DFT results

Within r²SCAN+SOC, Mn2Si in I4/mmm is found to have an orbital moment μL of Mn for spins parallel to the c axis of 0.015 Bohr magnetons and a Mn orbital moment for magnetization along the a axis of 0.014 Bohr magnetons.
Within r²SCAN, Li15Au4 in I-43d is found to have an EFG tensor eigenvalue Vzz for Au of -2.56 ×10²¹ V/m², an Au-site field-gradient asymmetry parameter of 0.00, an absolute value of eQV_zz/h at the gold nucleus of 33.9 MHz and a highest-frequency Au NQR line of 17.0 MHz.
Within r²SCAN+rVV10 shifted to the HSE06 gap, Au2Cl3 in Fdd2 is found to have an α at 589 nm (direct transitions only) of 23 per μm.
RhIrAsO6 in P-31c was studied in r²SCAN, where its Ir spin moment magnitude (with SOC) equals 0.19 Bohr magnetons.
Within r²SCAN+U, perovskite ErVO3 is found to have an EFG tensor eigenvalue Vzz for V of -6.39 ×10²¹ V/m², a V-site field-gradient asymmetry parameter of 0.34, an absolute value of eQV_zz/h at the vanadium nucleus of 8.03 MHz and a highest-frequency V NQR line of 1.70 MHz.
A missing calcium atom in Ca2Ge in Fm-3m was studied in r²SCAN with HSE06 band edges (remark: further charges may be stable), where its (+3/+2) charge transition level above the VBM equals 0.20 eV, its (+3/+2) charge transition level below the CBM equals 0.83 eV and its (+2/-1) charge transition level above the VBM equals 0.38 eV.
Within r²SCAN+SOC, Ta2Co12P7 in P-6 is found to have a magnetocrystalline anisotropy constant of -0.019 MJ/m³ and a magnetic anisotropy energy (MAE) of -0.0023 meV per magnetic atom.
Within r²SCAN, KLi4Ag3Cl12 in Im-3 is found to have a Dsw of 62 meV Å² and an exchange stiffness constant of 0.12 pJ/m.
Mn2FeRh in I-4m2 was studied in r²SCAN+SOC, where its orbital moment μL of Fe for spins parallel to the c axis equals 0.060 Bohr magnetons, its orbital moment μL of Rh for spins parallel to the c axis equals 0.024 Bohr magnetons, its Fe orbital moment for magnetization along the a axis equals 0.068 Bohr magnetons and its Rh orbital moment for magnetization along the a axis equals 0.032 Bohr magnetons.
Within HSE, interstitial selenium in chalcopyrite CuInSe2 is found to have a (+1/0) charge transition level above the VBM of 0.06 eV and a (+1/0) charge transition level below the CBM of 0.80 eV.
In the lab, YFeO3 (Pnma) shows a magnetic anisotropy constant of 0.043 MJ/m³ (uniaxial constant Ku). YFeO3 in P63/mmc was studied in r²SCAN+SOC, where its magnetocrystalline anisotropy constant equals 0.83 MJ/m³ and its magnetic anisotropy energy (MAE) equals 0.33 meV per magnetic atom.
197Au Mössbauer spectroscopy of Zr5Fe4Au in P4/mmm was studied in r²SCAN, where its quadrupole splitting ΔEQ of Au equals -1.84 mm/s, its EFG tensor eigenvalue Vzz for Au equals -17.4 ×10²¹ V/m² and its Au-site field-gradient asymmetry parameter equals 0.00.